DFT results

Compound; Symmetry; Theory; Result
ScIr4Zn8; I4/mmm; DFT-r2SCAN; "wavelength of the reflectance dip 540 nm; reflectance at the dip 36 %"
antimony tritelluride (Sb2Te3); C2/m; r²SCAN+rVV10; "Sb 5s PDOS per atom integrated over occupied states 1.9; normalized first moment of the occupied Sb 5s projected density of states about the VBM -9.11 eV; Sb 5p PDOS per atom integrated over occupied states 2.8; Te 5s PDOS per atom integrated over occupied states 1.9; normalized first moment of the occupied Te 5s projected density of states about the VBM -11.18 eV; Te 5p PDOS per atom integrated over occupied states 4.2"